Computed values

Task: estimate the r2SCAN on HSE06 geometries result for the N_O-N_O associate in cubic In2O3 (charge +1, spin 1/2, about C2 symmetry, nucleus: In with 5 O at 2.17 to 2.20 Å and 1 N at 2.28 Å, 2.28 Å from the atom with the most spin, mean of 2 alike).
Answer: indium-115 quadrupole coupling constant eQV_zz/h 113 MHz and net unpaired spin inside the atomic Voronoi polyhedron 0.002 electrons

Q: What does DD-PBE0 on HSE06 geometries give for Hg on Ga's site in InGaZnO4 [P2/m] (Ga and Zn ordered in rows, charge 0, spin 1/2, about Cs symmetry, nucleus: In with 6 O at 2.15 to 2.22 Å, 5.67 Å from the atom with the most spin, mean of 2 alike)?
A: The indium-115 quadrupole coupling constant eQV_zz/h is 158 MHz and the net unpaired spin inside the atomic Voronoi polyhedron is -0.001 electrons.